DFT results

crystal & symmetry & system & method & remark & substitution energy [eV] \\
\hline
ordered Hf0.5Ti0.5S2 & Pc, No. 7 & P-on-S substitution (PS) (site 4 of 4), substitution level 1/16 & r²SCAN & - & 2.06 \\
Sn2SeS3 & R-3m & Te substituting for S, 1 in 12 & PBEsol+D3 & doubtful: it includes the strain energy of another functional's geometry & 0.94 \\
Al6As5Sb & P3m1 & Te substituting for As (site 2 of 5), 1 in 20 & GGA-PBE & doubtful & 1.03 \\
HfTi4N5 & C2/m & P substituting for N (next to 2 Hf and 4 Ti), 1 in 15 & SevenNet-0 (machine-learned potential) & - & 3.09 \\
NiSb2Sn & R3m, No. 160 & In-on-Ni substitution (InNi), substitution level 1/7 & DFT-LDA & - & -1.13 \\
MoN & P6_3/mmc, No. 194 & W-on-Mo substitution (WMo) (site 2 of 2), substitution level 1/16 & WC & doubtful: it includes the strain energy of another functional's geometry & 0.53 \\
O4RuTi & Cmmm, No. 65 & Ta-on-Ti substitution (TaTi), substitution level 1/4 & r²SCAN & doubtful: it includes the strain energy of another functional's geometry & -0.04 \\
Ge & P-3m1 & Sn substituting for Ge, 1 in 36 & DFT-LDA & doubtful: it includes the strain energy of another functional's geometry & 0.25 \\
Al3NbPt2 & Pmc2_1, No. 26 & Cu-on-Pt substitution (CuPt) (11-fold site), substitution level 1/8 & PET-OMAD-S (machine-learned potential) & - & 1.22 \\
Mg3S5SeZn3 & P3m1, No. 156 & Hg-on-Zn substitution (HgZn) (site 3 of 3), substitution level 1/9 & PET-MAD-S 1.6+D3(BJ) (machine-learned potential) & - & 1.54 \\
Ga4N3P & P3m1, No. 156 & Cd-on-Ga substitution (CdGa) (site 2 of 4), substitution level 1/16 & r²SCAN & - & 1.06 \\
C7Ta5Zr2 & C2/m, No. 12 & P-on-C substitution (PC) (site 3 of 4), substitution level 1/21 & r2SCAN+D3(BJ) & doubtful: it includes the strain energy of another functional's geometry & 1.53 \\
fluorite-type NiSi2 & - & Au-on-Ni substitution (AuNi), substitution level 1/8 & SCAN & doubtful: it includes the strain energy of another functional's geometry & 2.12 \\
In3O6Sc & R3, No. 146 & Ca-on-Sc substitution (CaSc), substitution level 1/4 & DFT-LDA & doubtful: it includes the strain energy of another functional's geometry & 4.28 \\
ordered Sn0.5Ge0.25Si0.25O2 & Imm2, No. 44 & Al-on-Sn substitution (AlSn) (site 1 of 2), substitution level 1/8 & PBE+D3 & doubtful: it includes the strain energy of another functional's geometry & -2.01 \\
Na5C3N6 & Im-3m & O substituting for C, 1 in 6 & optB86b-vdW & doubtful: it includes the strain energy of another functional's geometry & 3.05 \\
O3W & P-42_1m, No. 113 & Nb-on-W substitution (NbW), substitution level 1/8 & WC & doubtful: it includes the strain energy of another functional's geometry & 0.08 \\
ordered Sc0.25Al0.25In0.5N & P2/m, No. 10 & Sn-on-In substitution (SnIn) (site 2 of 2), -1% biaxial strain in the (001) plane (indexed on the ordered cell), 1 in 8 & SevenNet-0 (machine-learned potential) & - & 0.72 \\
ordered Ga0.5Al0.5As0.5Sb0.5 & Cm, No. 8 & Hg-on-Ga substitution (HgGa) (next to 2 As and 2 Sb), substitution level 1/8 & PET-OMAD-S (machine-learned potential) & - & 0.87 \\
ordered Hf0.25Ti0.25Zr0.5O2 & C222, No. 21 & Y-on-Zr substitution (YZr), substitution level 1/6 & GGA-PBEsol & - & 2.63 \\
alpha-SnO & P4/nmm & N substituting for O, 1 in 16 & rVV10 & - & 3.71 \\
N2ScTi & P4/mmm, No. 123 & Al-on-Sc substitution (AlSc), substitution level 1/8 & SevenNet-l3i5 (machine-learned potential) & - & 1.69 \\
NbP3Ta2 & C2, No. 5 & Ti-on-Ta substitution (TiTa) (site 1 of 2), substitution level 1/10 & MACE-MPA-0 (machine-learned potential) & - & -0.53 \\
FeV3Zr2 & R-3m, No. 166 & Mo-on-Zr substitution (Mo_Zr), substitution level 1/8 & PET-OMat-S (machine-learned potential) & - & 0.30 \\